- fluorite-type SiO2 in Fm-3m: BKS (force field) relative total energy (P3121 phase taken as zero) 806.5 meV/atom
- TiO2 in P3221: SevenNet-l3i5+D3(BJ) (machine-learned potential) relative total energy (P3121 phase taken as zero) -0.52 meV/atom
- Se in Pm-3m: PBE+D4+SOC (remark: doubtful: it includes the strain energy of another functional's geometry) relative total energy (P3121 phase taken as zero) 101.1 meV/atom